Simulation summary

At the DFT-PBE level, TaNbGa6 [Cmme] ((2+2) SL) shows a Ta–neighbour distance averaged over the 12 closest atoms of 2.843 Å.